Calculated properties

K₂MgF₄ in I4/mmm, no. 139 by PBE -> formation energy -3.11 eV/atom
Mo₂CoNi in Pmmm, no. 47 by SevenNet-0 (machine-learned potential) -> formation energy -0.02 eV/atom
YTi₃N₄ in Pm3̄m, no. 221 by PBE -> formation energy -1.51 eV/atom
In₂PSb in R3m, no. 160 by PBEsol -> formation energy -0.08 eV/atom
Mg₄Ag₄SbAs₃ in P4̄3m, no. 215 by PBEsol -> formation energy -0.23 eV/atom
Zr₃CN₂ in I4/mmm, no. 139 by r2SCAN -> formation energy -1.69 eV/atom
rocksalt zirconium monocarbide by WC -> formation energy -0.95 eV/atom [experiment: formation enthalpy = -45 kcal/mol (298 K)]
TaW2CN2 in P-6m2 by PBEsol -> formation energy -0.68 eV/atom
Cd₂HgSSe₂ in I4̄m2, no. 119 by PBEsol+D3 -> formation energy -0.47 eV/atom
HfTi₃B₈ in P6/mmm, no. 191 by PBEsol -> formation energy -1.10 eV/atom
TiNbRu₂ in P4/mmm, no. 123 by PBEsol -> formation energy -0.48 eV/atom
In₂AlN₃ in P3̄m1, no. 164 by PBE -> formation energy -0.05 eV/atom